Rh5CoNb2 (space group No. 139)
functional: RPA@r2SCAN
enthalpy of mixing ΔH_mix from the Pm-3m end members NbRh3 and NbCo3: -1.527 meV/atom